Calculated properties

Q: What does HSE06 give for K2NiF4-type Rb2ZnF4 in I4/mmm?
A: The calculated minimum direct energy gap is 7.905 eV.

Task: estimate the PBEsol result for Cu2HgSiSe4 in I-42m (-4.5% biaxial strain in the (001) plane, other dimensions held).
Answer: calculated minimum direct energy gap 0.324 eV

Task: estimate the PBE0 result for rubidium hydrosulfide in I4mm.
Answer: calculated minimum direct energy gap 4.616 eV

Q: What does HSE03 give for LiCd2GaS4 in I-42m (-1.5% biaxial strain in the (001) plane)?
A: The calculated minimum direct energy gap is 2.827 eV, the strain-induced change in total energy is 1.625 meV/atom and the average in-plane stress (σxx + σyy)/2 (tensile > 0) is -0.770 GPa.

Q: What does HSE06 give for lithium uranate in I4/mmm?
A: The calculated minimum direct energy gap is 4.356 eV.

Task: estimate the HSE12 result for Sr2PbSnO6 in P21/c (at 12 GPa).
Answer: calculated minimum direct energy gap 3.358 eV

Q: What does LDA give for Pb2 S1 Se2 Zn1 in P3m1?
A: The calculated minimum direct energy gap is 1.013 eV.

Task: estimate the HSE06 result for Tl2SiSe3 in P-1 (-1.6% biaxial strain in the (001) plane).
Answer: calculated minimum direct energy gap 2.488 eV, strain-induced change in total energy 1.103 meV/atom and average in-plane stress (σxx + σyy)/2 (tensile > 0) -0.343 GPa

Q: What does PBEsol give for In2 N5 Sc2 Y1 in R3m?
A: The calculated minimum direct energy gap is 1.666 eV.

Task: estimate the SCAN0 result for Au1 Ga1 Li1 Sc1 in F-43m.
Answer: calculated minimum direct energy gap 2.316 eV

Task: estimate the PBE0 result for Ag1 C2 Na1 in P4/mmm.
Answer: calculated minimum direct energy gap 3.499 eV, G_Hill 18.89 GPa, Young's modulus E in the Hill approximation 48.62 GPa, elastic tensor component C11 40.46 GPa, elastic tensor component C12 11.17 GPa and elastic tensor component C13 3.33 GPa

Task: estimate the r²SCAN+rVV10 result for K4 Ni1 P2 S8 in P-1.
Answer: calculated minimum direct energy gap 1.518 eV

Q: What does HSE06 give for InAl3P4 in P-4m2 (at 0.5 GPa)?
A: The calculated minimum direct energy gap is 2.276 eV.

Q: What does GW (G₀W₀@HSE06) give for Sr2HfS4 in Pbam (+1% uniaxial strain along [010], other dimensions held)?
A: The calculated minimum direct energy gap is 2.986 eV.

Task: estimate the PBEsol result for monoclinic hafnium molybdate in C2/c (under uniaxial strain of +3% in the [100] direction).
Answer: calculated minimum direct energy gap 2.963 eV

Task: estimate the HSE06 result for CuZnGaSe3 in Cm.
Answer: calculated minimum direct energy gap 1.199 eV